First-principles data

When a neutral Ti vacancy in Hf2TiZrO8 (space group I-4) (48-atom cell) is calculated with r2SCAN, the net spin moment of the cell is 4 μB and the largest spin moment on one atom is 0.752 μB.
We ran PBEsol on a neutral vacant oxygen site (VO) in calcite-type iron(III) borate (40-atom cell) and found that its net spin moment of the cell is 0.008 μB and its largest spin moment on one atom is 3.586 μB.
When a neutral vacant cadmium site (VCd) in a sheet of cadmium diiodide (36-atom cell) is calculated with mBEEF, the net spin moment of the cell is 2 μB and the largest spin moment on one atom is 0.157 μB.
We ran rVV10 on a neutral vacant chromium site (VCr) in CrTe₂I (space group C2/m) (24-atom cell) (remark: doubtful: the moment doesn't fit the electron count, so bands are partly filled on this k-mesh) and found that its net spin moment of the cell is 12.15 μB and its largest spin moment on one atom is 3.059 μB.
When a neutral N vacancy (next to 1 Al, 2 Ga and 1 Sc) in Sc3Ga3Al2N8 (space group P-4) (32-atom cell) is calculated with r2SCAN (remark: doubtful), the net spin moment of the cell is 1 μB.
We ran r2SCAN on Mn substituting for Ru in Ru2Cl5I (space group Amm2) (1 in 8) (remark: doubtful) and found that its net spin moment of the cell is 1.564 μB.
We ran PBEsol on substitutional palladium on the cobalt site (PdCo) in Be₄CoAl (space group F4̄3m) (1 in 8) (remark: doubtful: the moment doesn't fit the electron count, so bands are partly filled on this k-mesh) and found that its net spin moment of the cell is 0.518 μB and its largest spin moment on one atom is 0.068 μB.
When a neutral V vacancy in VSnS4 (space group Imma) (36-atom cell) is calculated with HSE06, the net spin moment of the cell is 1 μB and the largest spin moment on one atom is 1.012 μB.
When Mn substituting for Nb in rhombohedral KNbO3 (space group R3m) (1 in 7) is calculated with WC (remark: doubtful), the net spin moment of the cell is 3.924 μB.
We ran PBEsol on substitutional arsenic on the oxygen site (AsO) (next to 4 La) in lanthanum zirconium oxide pyrochlore (1 in 28) and found that its net spin moment of the cell is 1 μB and its largest spin moment on one atom is 0.425 μB.
We ran r2SCAN+D4 on S substituting for N (site 3 of 5) in In3Ga2N5 (space group R3m) (20% S) (remark: doubtful) and found that its net spin moment of the cell is 0.292 μB and its largest spin moment on one atom is 0.072 μB.
When substitutional platinum on the bismuth site (PtBi) in rhombohedral perovskite BiAlO₃ (1 in 8) is calculated with optB86b-vdW, the net spin moment of the cell is 0.999 μB and the largest spin moment on one atom is 0.552 μB.
When Sc substituting for Zn in ZnWO4 (space group P2/c) (1 in 4) is calculated with PBEsol (remark: doubtful: the moment doesn't fit the electron count, so bands are partly filled on this k-mesh), the net spin moment of the cell is 0.771 μB and the largest spin moment on one atom is 0.108 μB.
When substitutional antimony on the silicon site (SbSi) in ZnIn₆SiN₈ (space group P4̄2m) (1 in 4) is calculated with r2SCAN (remark: doubtful), the net spin moment of the cell is 0.500 μB and the largest spin moment on one atom is 0.025 μB.
When a neutral fluorine interstitial defect (Fᵢ) in TiV₂MoO₁₀ (space group P4) (28-atom cell) is calculated with r2SCAN+rVV10, the net spin moment of the cell is 1 μB and the largest spin moment on one atom is 0.331 μB.
We ran LDA on substitutional indium on the silicon site (InSi) in post-perovskite magnesium metasilicate (1 in 12) (remark: doubtful: the moment doesn't fit the electron count, so bands are partly filled on this k-mesh) and found that its net spin moment of the cell is 0.525 μB and its largest spin moment on one atom is 0.029 μB.